With r2SCAN+rVV10, we obtain for one Ar atom in Y$_{2}$O$_{3}$ in the amorphous state (at one cell's bottleneck, in a ring of 5 Y and 5 O atoms, centred 1.91 Å from the nearest atom of the undisturbed glass, closest contact Ar to O 2.38 Å) (remark: not checked against measurements; a learned potential made the glass; bonds of the glass change) a barrier to permeation (highest point of the easiest path through the glass, relative to the free gas) of 3.02 eV, a barrier to diffusion (highest point of the easiest path through the glass, relative to the lowest site) of 2.64 eV and a zero-point correction to the barrier to permeation of 0.03 eV. With rev-vdW-DF2 on r2SCAN+rVV10 geometries, we obtain for one CO molecule in As$_{2}$Se$_{3}$ in the amorphous state (at one cell's bottleneck, centred 1.31 Å from the nearest atom of the undisturbed glass, closest contact O to As 2.96 Å) (remark: not checked against measurements; a learned potential made the glass; a lower path may be missing) a barrier to permeation (highest point of the easiest path through the glass, relative to the free gas) of 0.69 eV and a barrier to diffusion (highest point of the easiest path through the glass, relative to the lowest site) of 0.79 eV. With r2SCAN on r2SCAN+rVV10 geometries, we obtain for one Cl2 molecule in amorphous SiO2 with one OH group to six Si (modelled as Si36O75H6) (at one cell's bottleneck, in a ring of 11 Si and 11 O atoms, centred 2.07 Å from the nearest atom of the undisturbed glass, closest contact Cl to O 2.68 Å) (remark: not checked against measurements; the glass is a bond-switching model; counted from a lower form of the glass; a lower path may be missing) a barrier to permeation (highest point of the easiest path through the glass, relative to the free gas) of 2.46 eV and a barrier to diffusion (highest point of the easiest path through the glass, relative to the lowest site) of 2.35 eV. Calculations on one He atom in amorphous In2O3 (at one cell's bottleneck, in a ring of 4 In and 4 O atoms, centred 1.68 Å from the nearest atom of the undisturbed glass, closest contact He to O 2.03 Å) with r2SCAN+rVV10 (remark: not checked against measurements; a learned potential made the glass; a lower path may be missing) yield a barrier to permeation (highest point of the easiest path through the glass, relative to the free gas) of 2.00 eV, a barrier to diffusion (highest point of the easiest path through the glass, relative to the lowest site) of 1.53 eV and a zero-point correction to the barrier to permeation of 0.09 eV. Calculations on one H2 molecule in Zr$_{2}$Al$_{2}$O$_{7}$ in the amorphous state (at one cell's bottleneck, in a ring of 3 Al, 2 Zr and 5 O atoms, centred 1.17 Å from the nearest atom of the undisturbed glass, closest contact H to O 1.74 Å) with r2SCAN on r2SCAN+rVV10 geometries (remark: not checked against measurements; a learned potential made the glass; bonds of the glass change; for the intact gas, which may also react with the glass; a lower path may be missing) yield a barrier to permeation (highest point of the easiest path through the glass, relative to the free gas) of 2.27 eV and a barrier to diffusion (highest point of the easiest path through the glass, relative to the lowest site) of 2.02 eV. Calculations on one N2 molecule in CaMgSi$_{2}$O$_{6}$ in the amorphous state (at one cell's bottleneck, in a ring of 1 Ca, 1 Mg, 4 Si and 6 O atoms, centred 1.71 Å from the nearest atom of the undisturbed glass, closest contact N to Ca 2.47 Å) with rev-vdW-DF2 on r2SCAN+rVV10 geometries (remark: not checked against measurements; a learned potential made the glass; bonds of the glass change) yield a barrier to permeation (highest point of the easiest path through the glass, relative to the free gas) of 2.11 eV and a barrier to diffusion (highest point of the easiest path through the glass, relative to the lowest site) of 1.44 eV. Calculations on one triplet O2 molecule in amorphous Sc2O3 with r2SCAN+rVV10 (remark: not checked against measurements; a learned potential made the glass; the search can miss sites where the gas takes an electron or reacts; for the intact gas, which may also react with the glass; may be too low, as a cell with no path isn't counted; in some cells what the saddle joins is unconfirmed, or the gas is partly an ion, which semilocal DFT favours, or some of the gas's spin passes to the glass, or a lower path may be missing, or the top is approximate, as no saddle converged, or one of the path's saddles is unconfirmed, so the barrier may be too low) yield a barrier to permeation (highest point of the easiest path through the glass, relative to the free gas, median over 4 cells) of 3.81 eV, a barrier to permeation with zero-point energy (highest point of the easiest path through the glass, relative to the free gas, median over 4 cells) of 3.86 eV, a barrier to diffusion (highest point of the easiest path through the glass, relative to the lowest site, median over 4 cells) of 2.65 eV and a barrier to diffusion with zero-point energy (highest point of the easiest path through the glass, relative to the lowest site, median over 4 cells) of 2.64 eV. Calculations on one Cl2 molecule in amorphous SiO2 of ordinary density, built by bond switching (at one cell's bottleneck, in a ring of 8 Si and 8 O atoms, centred 2.08 Å from the nearest atom of the undisturbed glass, closest contact Cl to O 2.68 Å) with PBE0-D3(BJ) on r2SCAN+rVV10 geometries (remark: not checked against measurements; the glass is a bond-switching model) yield a barrier to permeation (highest point of the easiest path through the glass, relative to the free gas) of 1.58 eV and a barrier to diffusion (highest point of the easiest path through the glass, relative to the lowest site) of 2.04 eV. Calculations on one N2 molecule in amorphous Y2Si2O7 (at one cell's bottleneck, in a ring of 2 Y, 3 Si and 5 O atoms, centred 1.1 Å from the nearest atom of the undisturbed glass, closest contact N to O 2.23 Å) with r2SCAN on r2SCAN+rVV10 geometries (remark: not checked against measurements; a learned potential made the glass; bonds of the glass change; a lower path may be missing) yield a barrier to permeation (highest point of the easiest path through the glass, relative to the free gas) of 3.76 eV and a barrier to diffusion (highest point of the easiest path through the glass, relative to the lowest site) of 2.93 eV. With r2SCAN+rVV10, we obtain for one triplet O2 molecule in La$_{2}$Si$_{2}$O$_{7}$ in the amorphous state (at one cell's bottleneck, in a ring of 4 La and 4 O atoms, centred 1.38 Å from the nearest atom of the undisturbed glass, closest contact O to O 2.40 Å) (remark: not checked against measurements; a learned potential made the glass; bonds of the glass change; the search can miss sites where the gas takes an electron or reacts) a barrier to permeation (highest point of the easiest path through the glass, relative to the free gas) of 1.66 eV, a barrier to diffusion (highest point of the easiest path through the glass, relative to the lowest site) of 1.21 eV and a zero-point correction to the barrier to permeation of 0.05 eV. Calculations on one HCl molecule in GeSe$_{2}$ in the amorphous state (at one cell's bottleneck, centred 2.49 Å from the nearest atom of the undisturbed glass, closest contact H to Se 2.13 Å) with rev-vdW-DF2 on r2SCAN+rVV10 geometries (remark: not checked against measurements; a learned potential made the glass; one of the path's saddles is unconfirmed, so the barrier may be too low) yield a barrier to permeation (highest point of the easiest path through the glass, relative to the free gas) of 0.50 eV and a barrier to diffusion (highest point of the easiest path through the glass, relative to the lowest site) of 0.98 eV. With rev-vdW-DF2 on r2SCAN+rVV10 geometries, we obtain for one Ar atom in TiSi$_{2}$O$_{6}$ in the amorphous state (remark: not checked against measurements; a learned potential made the glass) a barrier to permeation (highest point of the easiest path through the glass, relative to the free gas, median over 5 cells) of 1.41 eV. With PBE0-D3(BJ) on r2SCAN+rVV10 geometries, we obtain for one triplet O2 molecule in SiOₓ glass (x = 1.5, simulated as Si$_{44}$O$_{66}$) (at one cell's bottleneck, in a ring of 7 Si and 5 O atoms, centred 2.14 Å from the nearest atom of the undisturbed glass, closest contact O to O 2.55 Å) (remark: not checked against measurements; the glass is a bond-switching model; the search can miss sites where the gas takes an electron or reacts) a barrier to permeation (highest point of the easiest path through the glass, relative to the free gas) of 0.74 eV and a barrier to diffusion (highest point of the easiest path through the glass, relative to the lowest site) of 0.88 eV. Calculations on one Kr atom in SnO$_{2}$ in the amorphous state with rev-vdW-DF2 on r2SCAN+rVV10 geometries (remark: not checked against measurements; a learned potential made the glass; in some cells a lower path may be missing, or what the saddle joins is unconfirmed, or one of the path's saddles is unconfirmed, so the barrier may be too low, or the top is approximate, as no saddle converged) yield a barrier to permeation (highest point of the easiest path through the glass, relative to the free gas, median over 5 cells) of 6.03 eV and a barrier to diffusion (highest point of the easiest path through the glass, relative to the lowest site, median over 5 cells) of 3.40 eV. With r2SCAN+rVV10, we obtain for one Ne atom in amorphous Al3O3N (remark: not checked against measurements; a learned potential made the glass; in some cells the top is approximate, as no saddle converged, or what the saddle joins is unconfirmed, or the barrier is only a lower bound for its path) a barrier to permeation (highest point of the easiest path through the glass, relative to the free gas, median over 5 cells) of 2.96 eV, a barrier to permeation with zero-point energy (highest point of the easiest path through the glass, relative to the free gas, median over 5 cells) of 3.01 eV, a barrier to diffusion (highest point of the easiest path through the glass, relative to the lowest site, median over 5 cells) of 2.42 eV and a barrier to diffusion with zero-point energy (highest point of the easiest path through the glass, relative to the lowest site, median over 5 cells) of 2.43 eV. With r2SCAN on r2SCAN+rVV10 geometries, we obtain for one N2 molecule in amorphous Hf2Si2O5N2 (at one cell's bottleneck, in a ring of 2 Hf, 4 Si, 2 N and 4 O atoms, centred 1.79 Å from the nearest atom of the undisturbed glass, closest contact N to O 2.28 Å) (remark: not checked against measurements; a learned potential made the glass; for the intact gas, which may also react with the glass) a barrier to permeation (highest point of the easiest path through the glass, relative to the free gas) of 3.00 eV and a barrier to diffusion (highest point of the easiest path through the glass, relative to the lowest site) of 2.66 eV.